DFT (r2SCAN) run on MgRh2Ga (P4/mmm) finished: unscreened Drude plasma frequency ħω_p = 5.79 eV, smallest principal value of unscreened ħω_p = 5.43 eV, lowest-energy plasmon = 18.53 eV, plasmonic figure of merit −ε′/ε″ at 633 nm = 0.10, solar absorptance of an opaque sample = 41 %, luminous transmittance of a 10 nm thick film = 28 %
DFT (r2SCAN) run on ZrTa₃Ni₂ (No. 42) finished: spectral extent of optical hyperbolicity = 0.00 eV, interband ε2 averaged over 800–2500 nm = 57
r2SCAN+rVV10 run on C₆H₈N₂O₃ (No. 2) finished: average partial charge on carbon by Bader partitioning = 0.80 e, average partial charge on hydrogen by Bader partitioning = 0.17 e, average partial charge on oxygen by Bader partitioning = -1.17 e, average partial charge on nitrogen by Bader partitioning = -1.30 e
r2SCAN+rVV10 shifted to the HSE06 gap run on C₂₁H₁₄N₄ (No. 2) finished: photon energy at which the direct absorption coefficient reaches 1 μm⁻¹ = 4.35 eV, theoretical absorption onset relative to the band gap = 0.07 eV, photon energy at which the direct absorption coefficient reaches 10 μm⁻¹ = 4.43 eV, α_dir(589 nm) = 0.00 per μm, ideal PCE at 0.5 μm absorber thickness (direct transitions only) = 0.0 %